Simulation summary

* rhombohedral GeSb2Se5 [R-3m, #166]: r2SCAN+rVV10 mass per unit volume 5.89 g cm⁻³, energy relative to competing phases 174 meV per atom, E_coh 3.01 eV per atom, Fermi-level density of states 0.18 per eV per atom
* orthorhombic NiTi2B3 [Cmcm, #63]: DFT-r2SCAN bulk modulus B 238 GPa
* orthorhombic BeMgS2 [Pmn21, #31]: r2SCAN+rVV10 volume per atom 15.9 Å3/atom
* trigonal AlGaMnTe3Se [P3m1, #156]: r2SCAN+rVV10 net magnetic moment μ 0.00 μB/atom
* triclinic Nb2AgBr2F12 [P-1, #2]: rev-vdW-DF2 calculated difference between the minimum direct gap and the fundamental band gap of the freestanding monolayer 0.02 eV, monolayer ionization potential 8.59 eV, vacuum level difference across the freestanding monolayer 0.00 eV, calculated bandgap difference ΔE_g (isolated layer minus bulk crystal) -0.07 eV, 2D magnetization M_2D of a freestanding layer 0 μB per nm²
* monoclinic Mo2ZrO6 [P21/c, #14]: DFT-r2SCAN calculated E_g 0.41 eV
* monoclinic Sc2SiTe5 [P2/m, #10]: r2SCAN+rVV10 heat of formation -0.91 eV per atom
* orthorhombic Au5Pt4P [Cmcm, #63]: DFT-r2SCAN volume per atom 16.4 Å3/atom
* orthorhombic V6Sc3Lu3Ge5Si [Imm2, #44]: DFT-r2SCAN volume per atom 18.4 Å3/atom
* V2Mn3Ga [P-3m1], (01-11) surface: DFT-r2SCAN surface energy per unit area 2.13 J/m^2
* tetragonal Ir3Fe (213) surface [I4/mmm, #139]: DFT-r2SCAN WF 4.94 eV
* monoclinic Ga2PtSiS6 [P21/c, #14]: r2SCAN+rVV10 calculated E_g 2.60 eV
* Y2IrO5 [P-1]: DFT-r2SCAN volume per atom 13.0 Å3/atom
* monoclinic SnGd2O5 [Cm, #8]: r2SCAN+rVV10 volume per atom 13.6 Å3/atom
* orthorhombic Al2ZnMn2Mo2B2 [Cmmm, #65]: DFT-r2SCAN heat of formation -0.34 eV per atom
* Co2NbMoS6 [R-3m]: r2SCAN+rVV10 largest site-resolved magnetic moment 2.05 μ_B, magnetization 0.03 T, absolute spin polarisation at the Fermi level 55 %, energy change from FM to the most stable non-FM ordering -62 meV per magnetic atom
* rhombohedral Pt2RbS3 [R-3m, #166]: HSEsol calculated minimum direct energy gap 2.21 eV, calculated band gap in the presence of spin-orbit coupling 2.11 eV, mass per unit volume 6.65 g cm⁻³, energy relative to competing phases -61 meV per atom
* Cu3O4 [P21/c]: DFT-r2SCAN (remark: the magnetic order is undecided) largest site-resolved magnetic moment 0.21 μ_B, magnetization 0.13 T, absolute spin polarisation at the Fermi level 52 %, energy change from FM to the most stable non-FM ordering 2 meV per magnetic atom
* hexagonal Pd11Ni2Sr5 [P-6m2, #187]: DFT-r2SCAN volume per atom 19.2 Å3/atom
* LaCo2Cu3 [P6/mmm], double counting: fixed, bands: pbesol, kelvin: 600: PBEsol+DMFT at 600 K with a fixed double counting, paramagnetic PM-state E_gap (DMFT) 0.0 eV, DMFT mass enhancement 2.39, linear specific-heat coefficient γ (DMFT, per f.u.) 74.1 mJ/(mol K²), maximum persistent local magnetic moment along one axis in the paramagnetic state (DMFT) 0.80 μ_B, largest single-axis instantaneous local moment from dynamical mean-field theory 1.59 μ_B
* orthorhombic AgFe2Ge [Pmn21, #31]: DFT-r2SCAN net magnetic moment μ 1.38 μB/atom
* triclinic AuCuGeSe3 [P-1, #2]: r2SCAN+rVV10 mass per unit volume 6.61 g cm⁻³, energy relative to competing phases 72 meV per atom, E_coh 3.52 eV per atom
* La12Ni7 [Im-3]: DFT-r2SCAN mass per unit volume 6.83 g cm⁻³, energy relative to competing phases 44 meV per atom, E_coh 4.37 eV per atom, Fermi-level density of states 0.70 per eV per atom
* monoclinic GeO2 (20-1) surface [C2/m, #12]: DFT-r2SCAN surface energy per unit area 0.34 J/m^2
* monoclinic Ta2Fe4O9 [C2, #5]: r2SCAN+U+rVV10 bulk modulus B 174 GPa
* triclinic RuSiO4 [P1, #1]: DFT-r2SCAN net magnetic moment μ 0.00 μB/atom
* monoclinic SnMgY2O6 [P21/c, #14]: DFT-r2SCAN calculated E_g 4.97 eV
* hexagonal Zn3La2P4 [P63/mmc, #194]: r2SCAN+rVV10 heat of formation -0.97 eV per atom
* AgZrNS [Pmmn]: DFT-r2SCAN volume per atom 17.7 Å3/atom
* Mg3Ni3Rh8Ga2 [Pm-3m]: DFT-r2SCAN heat of formation -0.37 eV per atom
* Sc2WO5 [P42/m]: DFT-r2SCAN volume per atom 11.7 Å3/atom
* Ba3SeO6 [R-3]: DFT-r2SCAN calculated E_g 3.48 eV